First-principles data

formula	system	method	remark	result
a-InGaZnO (In:Ga:Zn = 2:3:1)	H on metal at an O vacancy holding one H (charge -1; with two electrons trapped on metals)	HSE06 on r2SCAN geometries	such values missed their lab check, which had only other elements; a learned potential made the glass; some sites may ionize in a larger cell; some sites aren't minima in HSE06; some sites include a lasting rearrangement of the glass; most sites are probably less stable than at charge +1	average absolute value of C_Q(²H) across 30 sites 0.068 MHz; magnitude of the ²H NQCC C_Q, lowest of 30 sites 0.036 MHz; maximum magnitude of the ²H quadrupolar coupling constant C_Q over 30 sites 0.112 MHz; 1σ width of the distribution of ²H quadrupolar coupling (C_Q) magnitudes over 30 sites 0.020 MHz; mean abs(C_Q) of ²H over 7 sites coordinated by 1 Ga 0.078 MHz; mean abs(C_Q) of ²H over 3 sites coordinated by 2 Ga 0.093 MHz
gallium zinc oxide (amorphous, 5 Ga per 1 Zn)	O atom (bonded to 3 Ga; 2.50 Å from the defect) (the higher in coupling of 2 such) at an O vacancy holding two H (charge +2; as one H on metal and a hydroxyl; the missing O was bonded to 3 Ga; nearest metals Ga at 1.8 Å, Ga at 2.0 Å, Ga at 2.2 Å, Ga at 3.1 Å and Zn at 3.6 Å)	LAK on r2SCAN geometries	such values missed their lab check; a learned potential made the glass	oxygen-17 quadrupolar coupling C_Q 3.99 MHz